Computed values

OFR2 gives orthorhombic NbV4Ge in Cmmm (remark: doubtful: it includes the strain energy of another functional's geometry) a V5Ge–Nb5Ge mixing energy (Cmmm endmembers as reference) of 52.75 meV per atom.